First-principles data

With r2SCAN + a Boltzmann size-effect model, we obtain for orthorhombic In1 Lu2 Ni2 [Cmmm] ((111) top surface, in-plane current perpendicular to [10-1], single crystal, fully diffuse surfaces, setting with a < b) (remark: not checked against measurements; its bulk resistivity comes from a calculation that missed its lab check) a ρ_film (5 nm, 295 K) of 62.0 μΩ cm, a ρ_film (10 nm, 295 K) of 47.8 μΩ cm and a ρ_film (20 nm, 295 K) of 40.4 μΩ cm.
Calculations on orthorhombic In1 Pd2 [Pnma] (single-crystalline, (101) top surface, in-plane current with I ⟂ [010], specularity parameter p = 0 at all surfaces) with r2SCAN + a Boltzmann size-effect model (remark: not checked against measurements; its bulk resistivity comes from a calculation that missed its lab check) yield a ρ_film (5 nm, 295 K) of 23.6 μΩ cm, a ρ_film (10 nm, 295 K) of 18.2 μΩ cm and a ρ_film (20 nm, 295 K) of 15.2 μΩ cm.